Computed values

scalar-relativistic LDA predicts that a pair of neutral H and Ar atoms in vacuum (collision: head-on, energy: CM frame, electronic state: lowest found) (remark: not checked against measurements) has a minimum interatomic separation R_min in a collision at 1000 eV of 0.1261 angstrom and a minimum interatomic separation R_min in a collision at 3000 eV of 0.0591 angstrom.
scalar-relativistic r2SCAN gives a pair of neutral Br and Xe atoms in vacuum (collision: head-on, energy: CM frame, electronic state: lowest found) (remark: not checked against measurements) a minimum interatomic separation R_min in a collision at 1000 eV of 0.689 angstrom and a minimum interatomic separation R_min in a collision at 3000 eV of 0.4827 angstrom.
scalar-relativistic r2SCAN gives a pair of neutral Cs and Re atoms in vacuum (collision: head-on, energy: CM frame, electronic state: lowest found) (remark: not checked against measurements; lacks spin-orbit coupling, which matters here) a minimum interatomic separation R_min in a collision at 1 eV of 2.333 angstrom, a minimum interatomic separation R_min in a collision at 3 eV of 2.099 angstrom, a minimum interatomic separation R_min in a collision at 10 eV of 1.822 angstrom, a minimum interatomic separation R_min in a collision at 30 eV of 1.570 angstrom and a minimum interatomic separation R_min in a collision at 100 eV of 1.278 angstrom.
scalar-relativistic CCSD(T) gives an isolated pair of neutral Ni and Pd atoms (lowest electronic state found, head-on collision, by centre-of-mass energy) (remark: not checked against measurements) a minimum interatomic separation R_min in a collision at 1000 eV of 0.607 angstrom and a minimum interatomic separation R_min in a collision at 3000 eV of 0.4355 angstrom.
scalar-relativistic MP2 predicts that a pair of neutral Be and Pd atoms in vacuum (collision: head-on, energy: CM frame, electronic state: lowest found) (remark: not checked against measurements) has a minimum interatomic separation R_min in a collision at 1000 eV of 0.3577 angstrom and a minimum interatomic separation R_min in a collision at 3000 eV of 0.2208 angstrom.
scalar-relativistic Hartree-Fock gives a pair of neutral Zn and Re atoms in vacuum (collision: head-on, energy: CM frame, electronic state: lowest found) (remark: not checked against measurements; lacks spin-orbit coupling, which matters here) a minimum interatomic separation R_min in a collision at 1 eV of 2.528 angstrom, a minimum interatomic separation R_min in a collision at 3 eV of 2.099 angstrom, a minimum interatomic separation R_min in a collision at 10 eV of 1.725 angstrom, a minimum interatomic separation R_min in a collision at 30 eV of 1.421 angstrom and a minimum interatomic separation R_min in a collision at 100 eV of 1.117 angstrom.
scalar-relativistic ωB97M-V gives a pair of neutral I and Os atoms in vacuum (collision: head-on, energy: CM frame, electronic state: lowest found) (remark: not checked against measurements; lacks spin-orbit coupling, which matters here) a minimum interatomic separation R_min in a collision at 1 eV of 2.004 angstrom, a minimum interatomic separation R_min in a collision at 3 eV of 1.920 angstrom, a minimum interatomic separation R_min in a collision at 10 eV of 1.757 angstrom, a minimum interatomic separation R_min in a collision at 30 eV of 1.544 angstrom and a minimum interatomic separation R_min in a collision at 100 eV of 1.272 angstrom.
scalar-relativistic PBE0 predicts that a pair of neutral Lu and Hf atoms in vacuum (collision: head-on, energy: CM frame, electronic state: lowest found) (remark: not checked against measurements) has a minimum interatomic separation R_min in a collision at 300 eV of 0.968 angstrom, a minimum interatomic separation R_min in a collision at 1000 eV of 0.746 angstrom and a minimum interatomic separation R_min in a collision at 3000 eV of 0.569 angstrom.
scalar-relativistic MP2 gives an isolated pair of neutral He and Hf atoms (lowest electronic state found, head-on collision, by centre-of-mass energy) (remark: not checked against measurements) a minimum interatomic separation R_min in a collision at 300 eV of 0.4666 angstrom, a minimum interatomic separation R_min in a collision at 1000 eV of 0.2947 angstrom and a minimum interatomic separation R_min in a collision at 3000 eV of 0.1816 angstrom.
scalar-relativistic CCSD(T) gives an isolated pair of neutral As and W atoms (lowest electronic state found, head-on collision, by centre-of-mass energy) (remark: not checked against measurements; lacks spin-orbit coupling, which matters here; less sure, as one determinant describes the pair poorly) a minimum interatomic separation R_min in a collision at 100 eV of 1.138 angstrom.
scalar-relativistic LDA predicts that an isolated pair of neutral Mn and Kr atoms (lowest electronic state found, head-on collision, by centre-of-mass energy) (remark: not checked against measurements) has a minimum interatomic separation R_min in a collision at 1 eV of 2.163 angstrom, a minimum interatomic separation R_min in a collision at 3 eV of 1.888 angstrom, a minimum interatomic separation R_min in a collision at 10 eV of 1.584 angstrom, a minimum interatomic separation R_min in a collision at 30 eV of 1.314 angstrom, a minimum interatomic separation R_min in a collision at 100 eV of 1.031 angstrom and a minimum interatomic separation R_min in a collision at 300 eV of 0.801 angstrom.
scalar-relativistic ωB97M-V predicts that a pair of neutral P and Cd atoms in vacuum (collision: head-on, energy: CM frame, electronic state: lowest found) (remark: not checked against measurements) has a minimum interatomic separation R_min in a collision at 1000 eV of 0.551 angstrom and a minimum interatomic separation R_min in a collision at 3000 eV of 0.3748 angstrom.